Formula; Space group; Method; Remark; E_mix (ref. MgSn₂As₂ and MgPb₂As₂, both R-3m) [meV/atom]
Mg₂Sn₃PbAs₄; No. 6; AM05; doubtful: it includes the strain energy of another functional's geometry; 4.743